DFT results

DFT (PBEsol) gives W$_2$Mo$_5$CrN$_8$ in P3m1, #156 a ΔH$_f$ of -0.54 eV atom⁻¹.

DFT-LDA gives ScGe$_3$ in Cmcm, #63 (remark: doubtful: it includes the strain energy of another functional's geometry) a ΔH$_f$ of -0.45 eV atom⁻¹.

BLYP+D3(BJ) predicts that Bi$_2$S$_3$ in P31c, #159 (remark: doubtful: it includes the strain energy of another functional's geometry) has a ΔH$_f$ of -0.53 eV atom⁻¹. Experiment gives Bi2S3 (orthorhombic, Pnma) a formation enthalpy of -143.1 kJ/mol (298 K).

HSE06 hybrid DFT gives Ca6SeTe5 in C2/m a ΔH$_f$ of -1.89 eV atom⁻¹.

r2SCAN meta-GGA predicts that KNO$_2$ in P2$_1$/c, #14 has a ΔH$_f$ of -0.98 eV atom⁻¹. In the lab, KNO2 (rhombic) shows a formation enthalpy of -88.39 kcal/mol (298 K).

HSE06 hybrid DFT gives MnNi$_3$Te$_2$Se$_2$ in Cmm2, #35 (remark: doubtful: it includes the strain energy of another functional's geometry) a ΔH$_f$ of -0.02 eV atom⁻¹.

r²SCAN+D3(BJ)-ATM predicts that Sr$_2$YSbO$_6$ in R$\bar{3}$, #148 has a ΔH$_f$ of -2.99 eV atom⁻¹.

SOGGA predicts that IrAu$_2$Zn$_5$ in I4/mmm, #139 (remark: doubtful: it includes the strain energy of another functional's geometry) has a ΔH$_f$ of -0.20 eV atom⁻¹.

rev-vdW-DF2 predicts that Ti2NbC in C2/m (remark: doubtful: it includes the strain energy of another functional's geometry) has a ΔH$_f$ of -0.47 eV atom⁻¹.

r²SCAN+rVV10 predicts that NbWS$_3$Se in P3m1, #156 has a ΔH$_f$ of -1.04 eV atom⁻¹.

DFT (PBEsol) gives SrWO4 in P2/c a ΔH$_f$ of -2.67 eV atom⁻¹. Experiment gives SrWO4 (tetragonal, I41/a) a formation enthalpy of -1656 kJ/mol, or -2.861 eV/atom.

rMS-RPBEl gives CoFeMn3Ge3 in P6_322 (remark: doubtful: it includes the strain energy of another functional's geometry) a ΔH$_f$ of -0.18 eV atom⁻¹.

r2SCAN meta-GGA gives TaVIrCo2 in Cmmm a ΔH$_f$ of -0.23 eV atom⁻¹.

r2SCAN meta-GGA gives Ti4VPd3 in P4/mmm a ΔH$_f$ of -0.40 eV atom⁻¹.

HSE06 hybrid DFT predicts that CsNa2TaS4 in I-42m has a ΔH$_f$ of -1.32 eV atom⁻¹.

N12 predicts that a 2D sheet of In$_2$HfSe$_3$ in P2$_1$/m, #11 (1-layer slab) (remark: doubtful: it includes the strain energy of another functional's geometry) has a ΔH$_f$ of -0.67 eV atom⁻¹.

r²SCAN+rVV10 predicts that MoPt$_2$ in Immm, #71 (remark: doubtful: it includes the strain energy of another functional's geometry) has a ΔH$_f$ of -0.39 eV atom⁻¹.

vdW-DF-cx predicts that Ti$_3$InN in C2/m, #12 (remark: doubtful: it includes the strain energy of another functional's geometry) has a ΔH$_f$ of -1.03 eV atom⁻¹.

vdW-DF3-opt1 predicts that Sn$_2$Sb$_2$Se$_5$ in P$\bar{3}$m1, #164 (remark: doubtful: it includes the strain energy of another functional's geometry) has a ΔH$_f$ of -0.35 eV atom⁻¹. In the lab, Sn2Sb2Se5 (phase not stated) shows a formation enthalpy of -338.6 kJ/mol (298 K, EMF).

DFT (PBEsol) gives WCr2 in P63/mmc a ΔH$_f$ of 0.07 eV atom⁻¹.

SevenNet-l3i5 (machine-learned potential) gives α-Zn$_3$BPO$_7$ a ΔH$_f$ of -1.91 eV atom⁻¹.

r²SCAN+D3(BJ) gives Y$_2$Au in Pnma, #62 a ΔH$_f$ of -0.73 eV atom⁻¹.

r2SCAN meta-GGA predicts that MnP-type PdGe in Pnma, #62 has a ΔH$_f$ of -0.42 eV atom⁻¹.

vdW-DF-C09 gives Ag5AuIn4Sb4 in P-1 (remark: doubtful: it includes the strain energy of another functional's geometry) a ΔH$_f$ of 0.06 eV atom⁻¹.